formula & case & method & remark & initial-state Ga 1s binding-energy shift (relative to its element's mean in the defect-free film) [eV] & initial-state Ga 1s binding-energy shift (relative to the same atom without the defect) [eV] \\
\hline
amorphous In-Ga-Zn-O (In:Ga:Zn = 1:2:1) & Ga atom (neighbours O at 1.91, 1.92, 1.94 and 2.02 Å; H at 1.60 Å; nearest metal Ga at 2.93 Å; 1.6 Å from the defect) at an O vacancy holding one H (charge -1; as H on metal; the missing O was bonded to 1 In and 2 Ga; nearest metals Ga at 1.7 Å, Ga at 2.1 Å, Ga at 2.5 Å, In at 3.2 Å and In at 3.4 Å) & r2SCAN meta-GGA & not checked against measurements; a learned potential made the glass; metals trap two of the electrons, and in HSE06 such forms are almost never as stable as charge +1; includes a lasting rearrangement of the glass; without the cell's charged background, about 0.2 eV higher per unit of positive charge; with the core hole its sign may differ & -0.18 & -0.11 \\
amorphous In-Ga-Zn-O (In:Ga:Zn = 1:4:1) & Ga atom (bonded to 5 O; 3.85 Å from the defect) at an O vacancy (charge 0; the missing O was bonded to 2 Ga; nearest metals Ga at 1.7 Å, Ga at 1.7 Å, Zn at 2.7 Å, Ga at 2.9 Å and Zn at 3.1 Å) & r2SCAN meta-GGA & not checked against measurements; a learned potential made the glass; with the core hole its sign may differ & 0.08 & 0.12 \\
a-GaZnO (Ga:Zn = 1:1) & Ga atom (bonded to 4 O; 3.99 Å from the defect) at an O vacancy holding one H (charge +1; as H on metal; the missing O was bonded to 3 Ga; nearest metals Ga at 1.9 Å, Ga at 2.4 Å, Ga at 2.8 Å, Zn at 2.9 Å and Zn at 3.4 Å) & r2SCAN meta-GGA & not checked against measurements; a learned potential made the glass; without the cell's charged background, about 0.2 eV higher per unit of positive charge; with the core hole its sign may differ & -0.23 & -0.12 \\
a-InGaO (In:Ga = 2:1) & Ga atom (bonded to 5 O; 3.36 Å from the defect) at an O vacancy holding one H (charge +1; as H on metal; the missing O was bonded to 2 In and 1 Ga; nearest metals Ga at 1.9 Å, In at 2.3 Å, In at 2.6 Å, In at 3.2 Å and In at 3.4 Å) & r2SCAN meta-GGA & not checked against measurements; a learned potential made the glass; without the cell's charged background, about 0.2 eV higher per unit of positive charge; with the core hole its sign may differ & -0.11 & 0.04 \\